DFT results

MS-PBEl gives intermetallic TaW4Mo(010) (P2_1/m) (8.9 Å thin film) a work function of 4.64 eV.

DFT (LDA) gives a Sn_As center in La6As2P3Se (P-1) (substitution level 1/6) (remark: doubtful: it includes the strain energy of another functional's geometry) a substitution energy of 2.26 eV.